Task: estimate the r2SCAN result for Sr3CaRh2Ag2N2 in Fmmm.
Answer: formation enthalpy -0.55 eV per atom

Task: estimate the LDA result for BaPd2GaSb in P4/nmm, tetragonal (remark: doubtful: it includes the strain energy of another functional's geometry).
Answer: formation enthalpy -0.78 eV per atom

Q: What does SevenNet-0 (machine-learned potential) give for Ru4IrNi2 in P3m1, trigonal?
A: The formation enthalpy is 0.08 eV per atom.

Task: estimate the HSE06 result for K2NaGa3Te6 in C2/m (remark: doubtful: it includes the strain energy of another functional's geometry).
Answer: formation enthalpy -0.55 eV per atom

Task: estimate the TPSS result for Hf4Pt2NiPdGe4 in Cm, monoclinic (remark: doubtful: it includes the strain energy of another functional's geometry).
Answer: formation enthalpy -0.80 eV per atom

Q: What does PBEsol give for Ti6Ga2Se in Fm-3m?
A: The formation enthalpy is -0.34 eV per atom.

Task: estimate the r2SCAN result for Ti4W in P2_1/m, monoclinic.
Answer: formation enthalpy 0.05 eV per atom

Task: estimate the LDA result for In2Se5 in C2/m (remark: doubtful: it includes the strain energy of another functional's geometry).
Answer: formation enthalpy -0.30 eV per atom

Task: estimate the MACE-MPA-0+D3(BJ) (machine-learned potential) result for ordered In0.2Al0.8P0.4As0.6 in Imm2, orthorhombic.
Answer: formation enthalpy -0.42 eV per atom

Q: What does r²SCAN+rVV10 give for TiTa2Ru5Al2 in P4/mmm, tetragonal (remark: doubtful: it includes the strain energy of another functional's geometry)?
A: The formation enthalpy is -0.70 eV per atom.

Q: What does r²SCAN+D3(BJ) give for Cs2IrFCl5 in I4mm, tetragonal?
A: The formation enthalpy is -1.67 eV per atom.

Q: What does MS0 give for Rb2MnI6 in Fm-3m, cubic?
A: The formation enthalpy is -1.08 eV per atom.

Q: What does MACE-MPA-0 (machine-learned potential) give for Pt3RhAl4 in Im-3m, cubic?
A: The formation enthalpy is -0.97 eV per atom.

Task: estimate the SevenNet-l3i5 (machine-learned potential) result for potassium difluoroiodate in Pca2_1, orthorhombic.
Answer: formation enthalpy -1.55 eV per atom
As measured, it has a formation enthalpy of -876.6 kJ/mol (single crystal, 298 K).

Q: What does vdW-DF-cx give for MgV2O4 in P3m1, trigonal (remark: doubtful: it includes the strain energy of another functional's geometry)?
A: The formation enthalpy is -2.60 eV per atom.

Task: estimate the LDA result for Hf8Ni6CuAu in Cm, monoclinic (remark: doubtful: it includes the strain energy of another functional's geometry).
Answer: formation enthalpy -0.45 eV per atom

Task: estimate the PET-OMAD-S+D3(BJ) (machine-learned potential) result for ordered Hf0.8Zr0.2Se2 in C2/m, monoclinic.
Answer: formation enthalpy -1.31 eV per atom

Q: What does rVV10 give for Bi2STeI2 in Pm?
A: The formation enthalpy is -0.57 eV per atom.

Q: What does r²SCAN+D3(BJ)-ATM give for LaY2Ag6Al6 in Fmmm, orthorhombic (remark: doubtful: it includes the strain energy of another functional's geometry)?
A: The formation enthalpy is -0.32 eV per atom.

Q: What does HSE06 give for ordered Mg0.25Zn0.75S0.5Te0.5 in Pm, monoclinic (remark: doubtful: it includes the strain energy of another functional's geometry)?
A: The formation enthalpy is -0.80 eV per atom.

Q: What does MACE-MPA-0 (machine-learned potential) give for Zn5Cd3S8 in Cm?
A: The formation enthalpy is -0.74 eV per atom.

Q: What does r2SCAN give for BaSrZnP2 in Cmc2_1, orthorhombic?
A: The formation enthalpy is -1.11 eV per atom.

Task: estimate the r2SCAN result for MgZrRh in P4/nmm, tetragonal.
Answer: formation enthalpy -0.56 eV per atom

Task: estimate the r2SCAN result for ordered SrPtSb1.5As0.5 in Amm2, orthorhombic.
Answer: formation enthalpy -0.87 eV per atom

Task: estimate the PBEsol result for NbMo2Al8 in C2/m, monoclinic.
Answer: formation enthalpy -0.33 eV per atom

Q: What does vdW-DF2 give for BaCaSb in P4/nmm?
A: The formation enthalpy is -0.86 eV per atom.

Task: estimate the LDA result for CaThBr6 in Pmma (remark: doubtful: it includes the strain energy of another functional's geometry).
Answer: formation enthalpy -2.16 eV per atom

Task: estimate the SevenNet-0 (machine-learned potential) result for a 2D sheet of InSbGeTe4 in R3m, rhombohedral (1L) (remark: doubtful: it includes the strain energy of another functional's geometry).
Answer: formation enthalpy -0.20 eV per atom

Task: estimate the vdW-DF2 result for IrSn4 in P4/nbm.
Answer: formation enthalpy 0.02 eV per atom

Q: What does LDA give for AgZnGa in P3m1, trigonal (remark: doubtful: it includes the strain energy of another functional's geometry)?
A: The formation enthalpy is 0.01 eV per atom.

Task: estimate the PBEsol result for Sc6O4N in C2, monoclinic.
Answer: formation enthalpy -2.67 eV per atom

Task: estimate the r2SCAN result for PtAuAg2 in P-6m2, hexagonal.
Answer: formation enthalpy -0.06 eV per atom